DFT results

Formula & Case & Method & Remark & ΔE_sub [eV] \\
\hline
PtSSe & I-for-Se substitution (I_Se) (site 3 of 4) in a sheet, 1 in 12 & BLYP & doubtful: it includes the strain energy of another functional's geometry & 1.15 \\